With the study of a defect (r²SCAN, against HSE06's band edges), we obtain for H_i in As2 Ca1 Mg1 Zn1 (space group P3m1, #156) a defect formation energy E_f (E_F at midgap, most favorable chemical potentials) of 1.86 eV.